Calculations on H2 adsorbed on amorphous Si3N4 with 4.3 NH2 and 4.3 NH per nm², carrying the product of Mo(PhEt)2 → Mo(PhEt)* + PhEt (lateral cell area: 1.16 nm²) with transition-state theory on r2SCAN+rVV10 (remark: not checked against measurements; one patch of a glass that a learned potential made; the precursor's own reaction is doubtful; the slab has a lower form) yield a log10 of the first-order rate constant for molecular desorption in s⁻¹ at 350 °C of 13.1 and a log10 of the first-order rate constant for molecular desorption in s⁻¹ at 450 °C of 13.1.

Calculations on bis(tert-butylimido)bis(dimethylamido)molybdenum adsorbed on a full inhibitor layer of bis(dimethylamino)dimethylsilane (bound by SiMe2(NMe2)2 + H* → SiC4H12N* + C2H7N; 2.1 per nm²) on amorphous SiO2 with 4.1 OH/nm² (lateral cell area: 1.45 nm²) with transition-state theory on r2SCAN+rVV10 (remark: not checked against measurements; one patch of a glass that a learned potential made; the slab has a lower form; with estimated vibrations) yield a log10 of the first-order rate constant for molecular desorption in s⁻¹ at 150 °C of 11.6.